First-principles data

formula	system	theory	remark	core-level F 1s binding energy (from the vacuum level of the adsorbate-free surface, calibrated to one measured line) [eV]
hydroxylated monoclinic HfO2(-111), with 2.3 terminal OH, 2.3 bridging OH and 2.3 H2O per nm²	F atom (bonded to Mo, and to Hf of the surface; accepting an H bond from O; F-Mo 2.01 Å, F-surface Hf 2.40 Å) of intact adsorbed MoF6, coverage 0.76 per nm²	HSE06 ΔSCF on r²SCAN+rVV10 geometries	its lab check passed, but had no case like this; a bond of the surface opens	690.08
clean AlN(10-10)	F atom (bonded to Al of the surface; the higher in binding energy of 2 such) of reacted hexafluorobutadiene (split into 3 × F (on Al) and C4F3 (on Al and N)), adsorbed at an areal density of 1.08/nm²	PBEsol ΔSCF on r²SCAN+rVV10 geometries	its lab check passed, but had no case like this; other products may be lower	689.28